Compound  Space group  Method  Result
C₈H₁₇NSSi  P1̄  r²SCAN+rVV10  hole effective mass at 3° from the b axis 7.7 m₀; hole effective mass m$_h$* at 11° from the (100) normal 20 m₀
K3Tl2AgCl6  C2/m  r²SCAN+rVV10  effective hole mass 2° away from the [10$\bar{1}$] direction 13 m₀; effective hole mass 4° away from the [101] direction 28 m₀